First-principles data

[ωB97M-V//ωB97X-D3(BJ)] the gas-phase dissociation GaMe2(OH) → GaMe(OH) + CH3 (remark: not checked against measurements): BDE at 0 K = 3.18 eV
[r²SCAN] the Σ49 (853)[-111] symmetric tilt grain boundary in fcc Ir (remark: this method missed its lab check): GB energy = 1.638 J/m^2, excess volume divided by interface area, δV = 0.30 Å